Computed values

1. IrSi (Pnma), vacancy-mediated sodium diffusion, replacing silicon, paired with a silicon vacancy, b the shortest and c the longest axis: r²SCAN Bader charge on Na in the most stable configuration 0.80 e, m_Na, lowest-energy state 0 μB, ΔV_rel (ground state) -0.2 Å^3, d_min(Na-Ir) in the lowest-energy configuration 2.66 Å, d_min(Na-Si) in the lowest-energy configuration 3.05 Å
2. Na-for-Ru substitution in amorphous Ru₇₂B₂₈, site-averaged: r²SCAN (remark: a learned potential made the glass) Na Bader charge 0.74 e, Bader atomic volume of Na 6.2 Å^3, magnetic moment per Na atom 0 μB, shortest Na–X distance (X = any atom) 2.40 Å